Within r2SCAN+rVV10, the reaction Ge-Ge + H2O → Ge-OH + H-Ge of one molecule with one Ge-Ge bond in amorphous GeSe (lowest found in a search over such bonds) (remark: barely checked against measurements; a learned potential made the glass; probably about 0.2 eV too low, to judge by coupled cluster on molecules) is found to have an E(TS) − E(free molecule) − E(empty glass) of 0.41 eV.

Within PBE0-D3(BJ) on r2SCAN+rVV10 geometries, the reaction Si-CH3 + H2S → Si-SH + CH4 of one molecule with one Si-CH3 bond in organosilicate glass (SiCOH) with CH3/Si = 1/3 (Si₃₀C₁₀O₅₅H₃₀ model) (one representative site, d(Si–C) = 1.84 Å, attacked Si bound to 3 O + 1 C, leaving C to 3 H + 1 Si, ∠Si–C–X = 110°, 111°, 111°) (remark: barely checked against measurements; the glass is a bond-switching model; probably about 0.2 eV too low, to judge by coupled cluster on molecules; the saddle has a second imaginary mode) is found to have an E(TS) − E(free molecule) − E(empty glass) of 2.51 eV and an E_act with respect to the molecule's most favorable state next to the bond of 2.89 eV.

The reaction Si-C + HCl → Si-Cl + H-C of one molecule with one Si-C bond in H-free a-SiO_xC_y with 9 at.% C (cell composition Si₄₂C₁₀O₆₄) (mean from a sample of 3 typical bonds) was studied in rev-vdW-DF2 on r2SCAN+rVV10 geometries (remark: barely checked against measurements; the glass is a bond-switching model; probably about 0.2 eV too low, to judge by coupled cluster on molecules), where its E(TS) − E(free molecule) − E(empty glass) equals 3.28 eV and its E_act with respect to the molecule's most favorable state next to the bond equals 2.56 eV.

The reaction AlMe3 → AlMe2* + Me* (dissociative adsorption) on bare monoclinic WO3(001) (1.08 nm² cell) was studied in HSE06-D3(BJ)//r2SCAN+rVV10 (remark: r2SCAN+rVV10 missed its lab check on barriers), where its transition state energy with respect to the isolated reactants equals -0.37 eV and its reverse barrier from an intermediate equals 0.48 eV.

Within PBE0-D3(BJ) on r2SCAN+rVV10 geometries, the reaction Si-C + HBr → Si-Br + H-C of one molecule with one Si-C bond in carbon-bridged OSG (SiCOH) with bridging CH₂:O = 1:3 (model Si₃₂C₁₆O₄₈H₃₂) (lowest among the bonds of this kind examined) (remark: barely checked against measurements; the glass is a bond-switching model; probably about 0.2 eV too low, to judge by coupled cluster on molecules) is found to have an E(TS) − E(free molecule) − E(empty glass) of 0.94 eV.

The reaction In-O + H2 → In-H + H-O of one molecule with one In-O bond in amorphous InGaZnO4 (at one 2.18 Å bond picked as typical, with the attacked In bonded to 5 O, and the leaving O to 1 Ga, 1 Zn and 1 In at angles of 114° and 126° to the bond) was studied in PBE0-D3(BJ) on r2SCAN+rVV10 geometries (remark: barely checked against measurements; a learned potential made the glass; probably about 0.2 eV too low, to judge by coupled cluster on molecules; the search is unsure in glasses with a metal; reducing the cations instead may be far more favourable), where its E(TS) − E(free molecule) − E(empty glass) equals 1.63 eV and its E_act with respect to the molecule's most favorable state next to the bond equals 0.54 eV.

The reaction Hf-O + H2 → Hf-H + H-O of one molecule with one Hf-O bond in amorphous Hf2Si2O5N2 (at one 2.11 Å bond picked as typical, with the attacked Hf bonded to 4 O and 2 N, and the leaving O to 1 Si and 2 Hf at angles of 97° and 100° to the bond) was studied in rev-vdW-DF2 on r2SCAN+rVV10 geometries (remark: barely checked against measurements; a learned potential made the glass; other bonds change too; probably about 0.2 eV too low, to judge by coupled cluster on molecules; the search is unsure in glasses with a metal), where its E(TS) − E(free molecule) − E(empty glass) equals 2.48 eV.

The reaction Si-O + H2S → Si-SH + H-O of one molecule with one Si-O bond in Si₂₈B₆P₄O₇₅ glass (a borophosphosilicate with Si, B and P in the atomic proportions 14:3:2) (breaking one 1.6 Å bond picked to give a low-energy product, where the target Si has 4 bonds to O and the outgoing O has 1 to B and 1 to Si, meeting at 140°) was studied in r2SCAN+rVV10 (remark: barely checked against measurements; the glass is a bond-switching model; probably about 0.2 eV too low, to judge by coupled cluster on molecules), where its E(TS) − E(free molecule) − E(empty glass) equals 2.01 eV and its E_act with respect to the molecule's most favorable state next to the bond equals 2.40 eV.

The etch step (*Si)2(*SiI)SiI + Br(g) → (*Si)2SiIBr + *SiI• (Br• breaking the Si-Si dimer bond) on Si(100)-(2×1), with one I on each dimer atom (1.18 nm² cell) was studied in HSE06-D3(BJ)//r2SCAN+rVV10 with a ωB97M-V cluster correction (remark: r2SCAN+rVV10 missed its lab check on barriers; includes the strain of a crowded layer; semilocal DFT tends to lower or remove radicals' barriers; without the halogen atom's spin-orbit coupling), where its TS energy relative to separated reactants equals 0.47 eV.

Within r2SCAN+rVV10, the reaction Si-F + H2S → Si-SH + HF of one molecule with one Si-F bond in F-doped silicon oxide (SiOF) with 7 at.% F (amorphous Si₃₆F₈O₆₈ model) (lowest among the bonds of this kind examined) (remark: barely checked against measurements; the glass is a bond-switching model; probably about 0.2 eV too low, to judge by coupled cluster on molecules) is found to have an E(TS) − E(free molecule) − E(empty glass) of 1.46 eV.

Within r2SCAN on r2SCAN+rVV10 geometries, the reaction Ge-S + NH3 → Ge-NH2 + H-S of one molecule with one Ge-S bond in amorphous GeS2 (mean over 3 typical bonds) (remark: barely checked against measurements; a learned potential made the glass; probably about 0.2 eV too low, to judge by coupled cluster on molecules; at some sites a higher saddle may lie on the way) is found to have an E(TS) − E(free molecule) − E(empty glass) of 1.25 eV.

The reaction Ge-Se + HBr → Ge-Br + H-Se of one molecule with one Ge-Se bond in vitreous GeSe₂ (for one 2.5 Å Ge–Se bond chosen for its low-energy transition state, attacked Ge coordinated by 3 Se, leaving Se by 2 Ge, Ge–Se–Ge angle 93°) was studied in PBE0-D3(BJ) on r2SCAN+rVV10 geometries (remark: barely checked against measurements; a learned potential made the glass; probably about 0.2 eV too low, to judge by coupled cluster on molecules), where its E(TS) − E(free molecule) − E(empty glass) equals 0.06 eV and its E_act with respect to the molecule's most favorable state next to the bond equals 0.57 eV.

The reaction Al-O + NH3 → Al-NH2 + H-O of one molecule with one Al-O bond in vitreous LaAlO₃ (at one 1.78 Å bond picked for a low transition state and for a low product, with the attacked Al bonded to 4 O, and the leaving O to 3 Al and 1 La at angles of 91°, 92° and 175° to the bond) was studied in PBE0-D3(BJ) on r2SCAN+rVV10 geometries (remark: barely checked against measurements; a learned potential made the glass; other bonds change too; probably about 0.2 eV too low, to judge by coupled cluster on molecules; the search is unsure in glasses with a metal), where its E(TS) − E(free molecule) − E(empty glass) equals -0.17 eV and its E_act with respect to the molecule's most favorable state next to the bond equals 0.83 eV.

Within PBE0-D3(BJ) on r2SCAN+rVV10 geometries, the reaction Si-O + NH3 → Si-NH2 + H-O of one molecule with one Si-O bond in densified amorphous SiO2 (at one 1.64 Å bond picked for a low transition state, with the attacked Si bonded to 4 O, and the leaving O to 2 Si at an angle of 122° to the bond) (remark: barely checked against measurements; the glass is a bond-switching model; probably about 0.2 eV too low, to judge by coupled cluster on molecules) is found to have an E(TS) − E(free molecule) − E(empty glass) of 0.56 eV and an E_act with respect to the molecule's most favorable state next to the bond of 0.93 eV.

The reaction Si-C + CH3OH → Si-OCH3 + H-C of one molecule with one Si-C bond in H-containing amorphous SiOCN (11 at.% H, simulated as Si₄₀O₄₀N₁₈C₁₀H₁₄) (one typical site, d(Si–C) = 1.88 Å, ∠Si–C–X = 106°, 106° and 129° to this bond, attacked Si coordination 2 O + 1 N + 1 C, leaving C coordination 2 H + 2 Si) was studied in r2SCAN+rVV10 (remark: barely checked against measurements; the glass is a bond-switching model; probably about 0.2 eV too low, to judge by coupled cluster on molecules), where its E(TS) − E(free molecule) − E(empty glass) equals 1.84 eV and its E_act with respect to the molecule's most favorable state next to the bond equals 1.87 eV.

Within r2SCAN on r2SCAN+rVV10 geometries, the reaction La-O + H2S → La-SH + H-O of one molecule with one La-O bond in vitreous La₂Si₂O₇ (at one 2.41 Å bond chosen for a low-lying TS, where the attacked La has 7 O neighbors and the leaving O has 1 Si and 2 La, at 97° and 121° to the bond) (remark: barely checked against measurements; a learned potential made the glass; other bonds change too; probably about 0.2 eV too low, to judge by coupled cluster on molecules; the search is unsure in glasses with a metal; the attacked bond doesn't fully break) is found to have an E(TS) − E(free molecule) − E(empty glass) of -0.04 eV.

The reaction Al-N + H2 → Al-H + H-N of one molecule with one Al-N bond in vitreous Al₃O₃N (one representative site: d(Al–N) = 1.97 Å, attacked Al neighbors 3 O + 2 N, leaving N neighbors 4 Al, ∠Al–N–Al = 88°, 98°, 124° from this bond) was studied in PBE0-D3(BJ) on r2SCAN+rVV10 geometries (remark: barely checked against measurements; a learned potential made the glass; other bonds change too; probably about 0.2 eV too low, to judge by coupled cluster on molecules; the search is unsure in glasses with a metal), where its E(TS) − E(free molecule) − E(empty glass) equals 2.55 eV and its E_act with respect to the molecule's most favorable state next to the bond equals 1.71 eV.

The reaction Ga-O + HF → Ga-F + H-O of one molecule with one Ga-O bond in amorphous Ga2O3 (at one 1.84 Å bond picked as typical, with the attacked Ga bonded to 5 O, and the leaving O to 3 Ga at angles of 99° and 129° to the bond) was studied in PBE0-D3(BJ) on r2SCAN+rVV10 geometries (remark: barely checked against measurements; a learned potential made the glass; other bonds change too; probably about 0.2 eV too low, to judge by coupled cluster on molecules; the search is unsure in glasses with a metal; the attacked bond doesn't fully break), where its E(TS) − E(free molecule) − E(empty glass) equals 0.86 eV and its E_act with respect to the molecule's most favorable state next to the bond equals 1.48 eV.

Within rev-vdW-DF2 on r2SCAN+rVV10 geometries, the reaction Si-O + CH3OH → Si-OCH3 + H-O of one molecule with one Si-O bond in vitreous HfSiO₄ (breaking one 1.59 Å bond picked to give a low-energy product, where the target Si has 4 bonds to O and the outgoing O has 1 to Si and 1 to Hf, meeting at 103°) (remark: barely checked against measurements; a learned potential made the glass; probably about 0.2 eV too low, to judge by coupled cluster on molecules; the search is unsure in glasses with a metal; leaves out any barrier to the bond's final parting) is found to have an E(TS) − E(free molecule) − E(empty glass) of 0.88 eV.

The reaction Si-O + H2S → Si-SH + H-O of one molecule with one Si-O bond in vitreous Si₂N₂O (one site selected for a low-lying transition state and product, d(Si–O) = 1.63 Å, ∠Si–O–Si = 120°, attacked Si with 3 O and 1 N neighbors, leaving O with 2 Si) was studied in r2SCAN+rVV10 (remark: barely checked against measurements; a learned potential made the glass; probably about 0.2 eV too low, to judge by coupled cluster on molecules; the attacked bond doesn't fully break), where its E(TS) − E(free molecule) − E(empty glass) equals 0.64 eV and its E_act with respect to the molecule's most favorable state next to the bond equals 0.58 eV.

The reaction Si-H + CH3OH → Si-OCH3 + H2 of one molecule with one Si-H bond in Si₄₀C₄₄H₆₀ model of a-SiC:H at 42 at% H (mean from a sample of 3 typical bonds) was studied in r2SCAN on r2SCAN+rVV10 geometries (remark: barely checked against measurements; the glass is a bond-switching model; probably about 0.2 eV too low, to judge by coupled cluster on molecules), where its E(TS) − E(free molecule) − E(empty glass) equals 2.92 eV and its E_act with respect to the molecule's most favorable state next to the bond equals 2.30 eV.

The reaction As-Se + H2 → As-H + H-Se of one molecule with one As-Se bond in amorphous As2Se3 (at one 2.52 Å bond picked for a low product, with the attacked As bonded to 3 Se, and the leaving Se to 2 As at an angle of 87° to the bond) was studied in r2SCAN on r2SCAN+rVV10 geometries (remark: barely checked against measurements; a learned potential made the glass; probably about 0.2 eV too low, to judge by coupled cluster on molecules), where its E(TS) − E(free molecule) − E(empty glass) equals 1.42 eV and its E_act with respect to the molecule's most favorable state next to the bond equals 1.29 eV.

The reaction O-H* + Ti(NMe2)4 → O-Ti(NMe2)3* + HNMe2 (first ligand exchange) on bixbyite Y₂O₃(111) with a bridging hydroxyl coverage of 3.1 OH/nm² (1.94 nm² surface cell) was studied in ωB97M-V//r2SCAN+rVV10 (remark: r2SCAN+rVV10 missed its lab check on barriers; a higher saddle may lie on the way), where its transition state energy with respect to the isolated reactants equals -1.04 eV and its Eb,rev referenced to the adsorbed products equals 1.52 eV.

The reaction Si-H + H2 → Si-H + H2 of one molecule with one Si-H bond in a-SiCN:H (21 at.% H, Si₄₆N₃₂C₂₆H₂₈) (single typical site, bond length 1.49 Å, target Si coordination: 1 H, 2 N, 1 C, leaving H coordination: 1 Si) was studied in PBE0-D3(BJ) on r2SCAN+rVV10 geometries (remark: barely checked against measurements; the glass is a bond-switching model; other bonds change too; this glass's gap and easiest reactions may be those of defects; probably about 0.2 eV too low, to judge by coupled cluster on molecules), where its E(TS) − E(free molecule) − E(empty glass) equals 2.50 eV and its E_act with respect to the molecule's most favorable state next to the bond equals 2.67 eV.